| crystal | case | method | remark | result |
|---|---|---|---|---|
| electron-impact ion-pair formation from gas-phase TaCl5(PH3) producing TaCl5⁻ and PH3⁺ | - | ωB97M-V//ωB97X-D3(BJ) | not checked against measurements | minimum energy thermochemically required for the reaction at 0 K 7.71 eV |
| single Ne atom on a pristine freestanding 1H-WS2 monolayer | - | r2SCAN+rVV10 | r2SCAN+rVV10 missed its lab check on the few such cases measured | saddle-point energy for passage through the sheet, referenced to the gas phase 8.91 eV; physisorption energy (negative if bound) -0.054 eV; energy at the minimum within the aperture relative to the separated gas and sheet 8.85 eV; E_a for membrane permeation (from the physisorbed state) 8.96 eV; overall permeation barrier measured from the well inside the opening 0.062 eV |
| bromine substituting for a single silicon atom 0.6 Å beneath the nickel-terminated (100) surface of delta-Ni2Si | axes b < a < c, Br relaxes off the site | rev-vdW-DF2 | - | h_Br above the clean-surface top atomic plane 0.87 Å; Br off-centering distance 1.48 Å; Br–Ni nearest-neighbour distance 2.41 Å; Bader net atomic charge Q(Br) -0.37 e; largest host-lattice atomic displacement u_max 0.19 Å |
| β-Si3N4(0001) with surface densities of 6.0 nm⁻² for NH2 and 6.0 nm⁻² for NH | band of the antisymmetric N-H stretch of hydrogen-bonded NH2 bonded to two Si (one mode per cell) at the reacting site after the step N-MoF5* + NH3 → N-MoF4(NH2)* + HF (earlier: MoF6 binds at N-H and loses F as HF; one surface proton had also moved), 1.5 nm² cell | DFT-PBEsol | such values missed their lab check in r2SCAN+rVV10; the product may have lower forms | ω_harm 2854 cm⁻¹ |